DFT results

When Cu3SbTe3S [Cm] is calculated with GAM (remark: doubtful: it includes the strain energy of another functional's geometry), the mixing enthalpy with respect to I-42m Cu3SbS4 and I-42m Cu3SbTe4 is 26.32 meV/atom.